Formula	Symmetry	Case	Theory	Remark	Result
monoclinic IGZO (InGaZnO4)	P2/m	oxygen-site vacancy, with its cations ordered, on the O site with 3 In + 1 Zn neighbours at a mean 2.12 Å, net spin 1 μB at charge +1 and 0 μB at charge 0, in a metastable form at charge 0	DD-r2SCAN	one charge is never the lowest (negative U); one vibration describes it poorly; such values missed their lab check	Huang–Rhys factor in charge state +1, starting from the geometry of charge state 0 58; effective phonon energy at charge +1, +1/0 configuration coordinate 19 meV; Huang–Rhys factor in charge state 0, starting from the geometry of charge state +1 41; effective phonon energy at charge 0, +1/0 configuration coordinate 17 meV; PL FWHM (0 K, hole capture, initial charge 0) 0.43 eV
cubic Y2O3	Ia-3	Cl on O's site, in its lowest form at each charge	r2SCAN meta-GGA	not checked against measurements	relaxation volume in charge state 0 14.0 Å^3
free-standing (011) slab of polar orthorhombic (Pca21) HfO2 with 8 cation layers	-	polar axis c, with 2 × (O replaced by 2 F) on each face per 37 Å² cell	one-shot HSE06 on r2SCAN+rVV10 orbitals and geometries	not checked against measurements	ΔE_bulk of the parent phase relative to the m-phase (P21/c) 71.9 meV per cation
tetragonal niobium arsenide (NbAs)	I41md	isolated 0.59 nm thick (001) slab, 4 atomic layers, unlike faces with the top one Nb-terminated, with 8.3 F atoms/nm² adsorbed in an ordered layer on the top face	PBEsol on rescaled r2SCAN geometries	this method missed its lab check on elements' work functions	WF (avg. of top and bottom faces) 5.30 eV
4H-silicon carbide	-	nitrogen substitutional on carbon next to oxygen in an interstitial position, 4H polytype, charge -1, Cs symmetry	r2SCAN meta-GGA	further local modes may be missing	average O–Si bond length over 2 bonds to the defect O 1.682 Å; average N–Si bond length over 2 bonds to the defect N 1.770 Å; total magnetic moment (spin contribution) 0 μB
Sn in place of one Ru atom 2.1 Å below the Ru(0001) surface	-	-	RPBE on rescaled rev-vdW-DF2 geometries	the same calculation in rev-vdW-DF2 missed its lab check on pure metals	formation energy of substitutional Sn on the Ru site (relative to bulk solid α-Sn and Ru) 0.85 eV; E_seg (vs. equivalent site 4.2 Å deep, negative when this site is preferred) 0.01 eV
polar orthorhombic (Pca21) ZrO2 with La on 6.25% of the cation sites and compensating vacancies on 1.56% of the O sites	-	(111) film at -2% biaxial strain, one quasi-random Zr30La2O63 cell	r2SCAN+rVV10	not checked against measurements	a-axis lattice constant 5.254 Å; unit-cell dimension along the b axis 5.062 Å; c 5.116 Å
hydrogen-passivated (2×1) reconstruction of the silicon (001) surface, outside the reaction site	-	reaction GeH4(g) → GeH3* + H* (dissociative adsorption) at the two atoms of one dimer (bare Ge and bare Ge), 2.36 nm² cell	ωB97M-V//r2SCAN+rVV10	not checked against measurements	ΔE_ads before reaction (negative if bound) -0.38 eV; ΔE_rxn from the separated reactants to the product -2.07 eV
reaction Al(MeCp)(CH3)2* → Al(CH3)2* + (MeCp)* on Al/Sc-terminated Al3Sc(111)	-	-	rev-vdW-DF2	this method missed its lab check	forward activation barrier from the adsorbed reactant 0.08 eV; E_TS − E(gas-phase reactant) -1.46 eV
2H-MoSe2 (P63/mmc) with Cl on 2.08% of the Se sites (6.7×10²⁰ cm⁻³)	-	bulk layered crystal, periodic array of neutral dopants, at the undoped r2SCAN+rVV10 lattice, no spin-orbit coupling	r2SCAN on r2SCAN+rVV10 geometries	not checked against measurements	ε_F − ε_c for rigid undoped-host bands at matched electron concentration 0.132 eV; electronic density of states at E_F from the undoped band structure, rigidly filled with the same number of conduction electrons 8.1e+21 per eV per cm³
cubic zirconium mononitride (ZrN)	Fm-3m	platinum diffusion by exchange with a vacancy, on N's site, paired with a vacancy of N	optB86b-vdW on r2SCAN geometries	the same calculation in r2SCAN missed its lab check	Q at fixed vacancy concentration 3.46 eV
SiO2 on Si0.75Ge0.25(110) strained to Si	-	Si atom (bonded to 4 O at 1.61 to 1.63 Å; 4.9 Å from the defect's centre; 5.0 Å into the amorphous SiO2 from the interface) at a Si dangling bond (backed by three O) (charge 0; spin moment 1 μB; 4.3 Å into the amorphous SiO2 from the interface) in a stack	r2SCAN ΔSCF on HSE06 geometries	atoms' shifts narrowly missed their lab check; one small model of the interface; the mean of any spin-split line; the frozen core made Si's shifts 12% too large in test molecules	Si 2p binding energy shift with respect to the same atom without the defect 0.00 eV